DFT results

r²SCAN + SOC gives YFe3Co2 (P6/mmm) a magnetic anisotropy constant of -0.87 MJ/m³ and a magnetic anisotropy energy of -0.095 meV per magnetic atom.
DFT-r2SCAN predicts that Mo3Cr4 (I4/mmm) (remark: The state that began with all its spins parallel has lost its moments, and lies 162 meV per spin above this order in r2SCAN, which is far less than parallel spins do in the model. So its spins don't follow the model, and none of these values can be relied on; may be wrong, to judge by measurements) has a Neel temperature of 2070 K, a mean field temperature of 2650 K, a Curie Weiss temperature of -1630 K, a magnon bandwidth of 1300 meV and a fastest magnon speed of 280 km/s.
r²SCAN+rVV10 gives KAgHgBr4 (P21/m) a field gradient Vzz (Hg) of -21.0 ×10²¹ V/m², a field gradient's asymmetry (Hg) of 0.94, a quadrupole coupling size (Hg) of 196 MHz and a highest NQR line (Hg) of 112 MHz.
r²SCAN+rVV10 with HSE06 band edges predicts that a Sn-on-Bi substitution (Sn_Bi) in Bi(HSeO3)(SeO3) (Cc) (growth conditions giving the lowest defect formation energy) has a formation energy with Fermi level at valence band top (charge +1) of -1.00 eV.